Calculated properties

| Formula | System | Functional | Remark | Result |
|---|---|---|---|---|
| Ge-alloyed polar Pca2₁ Hf₀.₅Zr₀.₅O₂ with Ge on 6.25% of cation sites | (001) film, -1% biaxial strain, Hf₁₅Zr₁₅Ge₂O₆₄ SQS cell, homogeneous polarization switching via the tetragonal phase | DFT-PBEsol | not checked against measurements | switching barrier 37.6 meV per formula unit; energy of the reversed state relative to the start, with the dopants left in place 9.1 meV per formula unit; spontaneous polarization (half the charge switched along c) 49.8 μC/cm² |
| polar orthorhombic (Pca21) Hf0.5Zr0.5O2 with W on 6.25% of the cation sites and compensating vacancies on 3.12% of the cation sites | stress-free, one quasi-random Zr15Hf14W2O64 cell, uniform polarization reversal with the polar and spacer layers swapping roles | DFT-PBEsol | not checked against measurements; another path to the same state is lower | switching barrier 87.0 meV per formula unit |
| Y,Ta-codoped polar orthorhombic Hf₀.₅Zr₀.₅O₂ (Pca2₁) with 3.12% Y and 3.12% Ta on the cation sites | zero stress, single Hf₁₅Zr₁₅YTaO₆₄ SQS, lowest-energy unconstrained switching path found, 32 f.u. reversed | r2SCAN+rVV10 | not checked against measurements | switching barrier 51.8 meV per formula unit |
| wurtzite-structure GaN with 16.7% of its cation sites occupied by Lu | (0001)-oriented film at -1% epitaxial strain, biaxial, one Ga₄₀Lu₈N₄₈ special quasirandom structure, uniform switching through the hexagonal layered (h-BN-type) phase | DFT-PBEsol | not checked against measurements | switching barrier 481.1 meV per formula unit; energy of the reversed state relative to the start, with the dopants left in place 1.7 meV per formula unit; spontaneous polarization (half the charge switched along c) 127.6 μC/cm² |
| polar orthorhombic (Pca21) ZrO2 with Y on 3.12% of the cation sites and F on 1.56% of the anion sites | stress-free, one quasi-random Zr31YO63F cell, lowest unconstrained path found for polarization reversal in 32 formula units | DFT (LDA) | not checked against measurements; its saddle is one of uniform reversal | switching barrier 35.5 meV per formula unit |
| polar orthorhombic (Pca21) ZrO2 with Y on 6.25% of the cation sites and compensating vacancies on 1.56% of the O sites | (111) film at +2% biaxial strain, one quasi-random Zr30Y2O63 cell, uniform polarization reversal with oxygen crossing the cation planes, through Pbcm | DFT (LDA) | not checked against measurements | switching barrier 151.8 meV per formula unit; energy of the reversed state relative to the start, with the dopants left in place -2.8 meV per formula unit; spontaneous polarization (half the charge switched along c) 70.5 μC/cm² |
| ferroelectric Pca21-phase HfO₂ with uncompensated V_O (1.56% of O sites) | (001) film at -2% biaxial strain, Hf32O63 cell, uniform polarization reversal with the polar and spacer layers swapping roles | DFT-PBEsol | not checked against measurements | switching barrier 80.0 meV per formula unit; energy of the reversed state relative to the start, with the dopants left in place 5.9 meV per formula unit; spontaneous polarization (half the charge switched along c) 60.8 μC/cm² |
| polar orthorhombic (Pca21) HfO2 with Zr on 50% of the cation sites, with the dopants filling adjacent cation planes in turn, normal to the polar phase's a axis | stress-free, Hf16Zr16O64 cell, uniform polarization reversal through the tetragonal structure | DFT-PBEsol | not checked against measurements | switching barrier 58.4 meV per formula unit; energy of the reversed state relative to the start, with the dopants left in place 0.0 meV per formula unit; spontaneous polarization (half the charge switched along c) 54.6 μC/cm² |
| polar orthorhombic (Pca21) ZrO2 with Sr on 3.12% of the cation sites and compensating vacancies on 1.56% of the O sites | stress-free, one quasi-random Zr31SrO63 cell, uniform polarization reversal with oxygen crossing the cation planes, through Pbcm | DFT-r2SCAN | not checked against measurements | switching barrier 139.6 meV per formula unit; energy of the reversed state relative to the start, with the dopants left in place -0.1 meV per formula unit; spontaneous polarization (half the charge switched along c) 65.9 μC/cm² |
| wurtzite-structure AlN with 27.1% of its cation sites occupied by Sc | (0001) film, +1% biaxial strain, one Al₃₅Sc₁₃N₄₈ SQS, lowest-barrier unconstrained switching path found, 48 f.u. | r2SCAN+rVV10 | not checked against measurements | switching barrier 65.8 meV per formula unit |
| wurtzite-structure GaN with 4.17% of its cation sites occupied by Y | zero stress, single Ga₄₆Y₂N₄₈ SQS, homogeneous polarization switching via the nonpolar h-BN-like phase | DFT-r2SCAN | not checked against measurements | switching barrier 460.6 meV per formula unit; energy of the reversed state relative to the start, with the dopants left in place 0.0 meV per formula unit |
| polar orthorhombic (Pca21) ZrO₂ with Ba on 3.12% of the cation sites and compensating vacancies on 1.56% of the O sites | (111) film, 0% biaxial strain, one Zr₃₁BaO₆₃ SQS, lowest-barrier unconstrained switching path found, 32 f.u. | DFT-PBEsol | not checked against measurements | switching barrier 43.3 meV per formula unit |
| Sn-alloyed polar Pca2₁ ZrO₂ with Sn on 25% of cation sites | zero stress, single Zr₂₄Sn₈O₆₄ SQS, lowest-energy unconstrained switching path found, 32 f.u. reversed | r2SCAN+rVV10 | not checked against measurements; its saddle is one of uniform reversal | switching barrier 14.6 meV per formula unit |
| layer-ordered wurtzite GaN with Sc on 41.7% of cation sites, filling one basal plane after the next adjacent one | stress-free Ga₂₈Sc₂₀N₄₈ supercell, lowest-barrier unconstrained polarization reversal pathway found in 48 f.u. | r2SCAN+rVV10 | not checked against measurements | switching barrier 72.8 meV per formula unit |
| wurtzite-structure GaN with 16.7% of its cation sites occupied by Gd | (0001) film, +3% biaxial strain, one Ga₄₀Gd₈N₄₈ SQS, lowest-barrier unconstrained switching path found, 48 f.u. | r2SCAN+rVV10 | not checked against measurements | switching barrier 75.6 meV per formula unit |
| polar orthorhombic (Pca21) HfO2 | (011) film at 0% biaxial strain, lowest unconstrained path found for polarization reversal in 32 formula units | HSE06 on r2SCAN+rVV10 geometries | not checked against measurements | switching barrier 53.5 meV per formula unit |